Computed values

r2SCAN+rVV10 predicts that MoO2Cl2 adsorbed on a full inhibitor layer of CF3COOH (bound by CF3COOH + OH* → C2O2F3* + H2O; 3.4 per nm²) on a-SiO2 with an OH site density of 4.1 sites/nm² (supercell area of 1.45 nm²) (remark: one patch of a glass that a learned potential made; the slab has a lower form) has a smallest separation between an Mo atom of the molecule and an O atom of an inhibitor of 2.70 Å, a precursor Mo height above the top non-hydrogen atom of the undisturbed layer of -0.1 Å and an adsorbate net charge from Bader analysis of 0.01 e.